Task: estimate the MACE-MPA-0 (machine-learned potential) result for the (10-10) TiPd7Cu4 surface [P-3m1] (11.1 Å film) (remark: doubtful: the cell's symmetry or starting geometry may have kept it from a lower structure).
Answer: surface energy 1.49 J/m2

Q: What does PET-OMAD-S (machine-learned potential) give for the (110) Sc5Ag4Zn surface [P4/mmm] (7.2 Å film)?
A: The surface energy is 1.22 J/m2.

Q: What does N12 give for the (100) Pb2SnSSe2 surface [Imm2] (4.2 Å film) (remark: doubtful: it includes the strain energy of another functional's geometry)?
A: The surface energy is 0.11 J/m2.

Q: What does DFT-LDA give for the (11-20) KScSe2 surface [R-3m] (7.9 Å film) (remark: doubtful: it includes the strain energy of another functional's geometry)?
A: The surface energy is 0.60 J/m2.

Task: estimate the HSE result for the (110) Ga2Si2O7 surface [C2/m] (4.8 Å film).
Answer: surface energy 0.51 J/m2

Q: What does r2SCAN+rVV10 give for the (001) surface of HfNi2Te3 [C2/m] (14.2 Å film)?
A: The surface energy is 0.60 J/m2.

Q: What does WC give for the (100) SrAu2Al2 surface [P4/nmm] (8.9 Å film) (remark: doubtful: it includes the strain energy of another functional's geometry)?
A: The surface energy is 1.15 J/m2.

Q: What does MACE-MPA-0 (machine-learned potential) give for the (001) wolframite InNbO4 surface (7.7 Å film)?
A: The surface energy is 1.11 J/m2.

Q: What does r²SCAN give for the (010) surface of ZrTi4Ir [C2/m] (4.5 Å film)?
A: The surface energy is 1.89 J/m2.

Task: estimate the HSE result for the (010) Sc6GeS5 surface [C2/m] (11.0 Å film) (remark: doubtful: it includes the strain energy of another functional's geometry).
Answer: surface energy 1.02 J/m2

Q: What does GGA-PBEsol give for the (110) NiCuTe surface [F-43m] (8.2 Å film)?
A: The surface energy is 0.87 J/m2.

Task: estimate the rVV10 result for the (110) L21 MgNi2Sb surface (10.8 Å film) (remark: doubtful: it includes the strain energy of another functional's geometry).
Answer: surface energy 0.84 J/m2

Task: estimate the HSE result for the (110) HfZrGa2 surface [I41md] (5.4 Å film) (remark: doubtful: it includes the strain energy of another functional's geometry).
Answer: surface energy 1.70 J/m2

Task: estimate the HSE result for the (10-10) surface of YPtSn [P-62m] (12.9 Å film) (remark: doubtful: it includes the strain energy of another functional's geometry).
Answer: surface energy 1.39 J/m2

Q: What does PET-MAD-S 1.6 (machine-learned potential) give for the (0001) PdAg3 surface [P63/mmc] (11.6 Å film)?
A: The surface energy is 1.04 J/m2.

Task: estimate the GGA-PBEsol result for the (11-20) surface of Hf4BiAsP2 [P-6m2] (9.3 Å film).
Answer: surface energy 1.80 J/m2